Calculated properties

compound; symmetry; system; functional; result
Cu6V2S4TeSe3; Cm; (001) biaxial strain, ε = +0.5%; r2SCAN; "maximum first-shell Se–neighbour separation r_max 2.437 Å; out-of-plane strain ε_⊥ for the (001) orientation -0.391 %"
Zr4AgC2Bi; P-6m2; -; LDA; atomic volume 17.0 Å³ per atom
MgHg2Zn3Te6; P3m1; -; GW (G0W0 from r2SCAN); calculated smallest valence-to-conduction band gap at the same k-point 1.204 eV
SnGeSi4N8; I-4; -; rSCAN; heat of formation -0.79 eV/atom